Computed values

With HSE06, we obtain for monoclinic Rb₂CdZn₂S₄ in C2/m, No. 12 a formation energy of -1.0 eV per atom.

With MACE-MPA-0 (machine-learned potential), we obtain for the (100) surface of LaZn3Si in I4mm (4.2 Å film) a surface energy of 1.0 J/m².

With r2SCAN+SOC, we obtain for a neutral Sr vacancy in SrMg2Ag9 in R-3m (48-atom cell) a density of states within about 0.4 eV of the Fermi energy of 0.302 states/eV per atom.

With HSE06, we obtain for a Se-for-P substitution in cubic YFe₄P₁₂ in Im-3, No. 204 (4.17% Se substitution) a density of states within about 0.4 eV of the Fermi energy of 0.165 states/eV per atom.

With r²SCAN, we obtain for cubic ScPtNiSn in F-43m, No. 216 a unit-cell parameter a of 6.410 Å.

Calculations on tetragonal LaSc₂Ga₂ in I4/mmm, No. 139 with HSE06 yield a density of states within about 0.4 eV of the Fermi energy of 0.615 states/eV per atom.

With HSEsol, we obtain for the (110) surface of Mg3Y2 in P4/mmm (7.9 Å film) (remark: doubtful: it includes the strain energy of another functional's geometry) a surface energy of 1.0 J/m².

With PBEsol, we obtain for neutral Pd on the Ge site in monoclinic Zr₃Pd₄Ge₂Si₂ in C2/m, No. 12 (33-atom host supercell) a density of states within about 0.4 eV of the Fermi energy of 0.452 states/eV per atom.